Calculated properties

## Pd6Ge2P (P-62m)
DFT-r2SCAN results
bulk modulus: 175 GPa